First-principles data

Formula  Functional  Remark  Result
cementite-type Cr3C(001)/cubic CaO(100)  r2SCAN+rVV10  -  shortest interatomic distance across the interface 2.07 angstrom; interface dipole potential 3.52 eV
Pnma Ni2Si(100) on R-3m BaTiF6(10-10)  r2SCAN+rVV10  this method failed a lab check: work of separation  ideal work of separation (W_sep) 0.661 J/m²
Cr(110)/MgF2(101)  r2SCAN+rVV10 with HSE06 band edges  -  n-type Schottky barrier height 2.85 eV
orthorhombic SiS2(110)/monoclinic ZrS3(001)  r2SCAN+rVV10  -  ideal work of separation (W_sep) 0.171 J/m²; shortest interatomic distance across the interface 3.37 angstrom; interface dipole potential 0.0179 eV